HSE06 on r2SCAN geometries gives an O atom (bonded to 2 Ga and 1 Zn; 3.67 Å from the defect) at interstitial H (charge -1; as H on metal; nearest metals In at 1.7 Å, Ga at 2.7 Å, Zn at 3.0 Å, Zn at 3.3 Å and Ga at 3.5 Å) in amorphous InGaZnO4 of low density (5.24 g/cm³) (remark: such values missed their lab check; a learned potential made the glass; usually not the lowest form at this charge) a ¹⁷O quadrupole coupling constant (C_Q) of 5.03 MHz.